Benchmark for orthorhombic KCaF3 (Pnma)

Band gap: calculated: HSE06 8.97 eV; DD-r2SCANH 12.79 eV; vdW-DF3-opt2 6.77 eV; r2SCAN+rVV10 7.65 eV; r2SCAN 7.66 eV; PBE 6.66 eV | measured: 10.86 eV